First-principles data

Q: What does r²SCAN+rVV10 give for Sr4PSe2Br (P2/m)?
A: The Sr–P nearest-neighbor distance is 3.02 Å, the Sr–Se nearest-neighbor distance is 3.04 Å and the Sr–Br nearest-neighbor distance is 3.17 Å.